Calculated properties

* film of Zr3O(0001) on rhombohedral Al2O3(0001): r2SCAN+rVV10 shortest distance across 2.26 Å, interface dipole 1.16 eV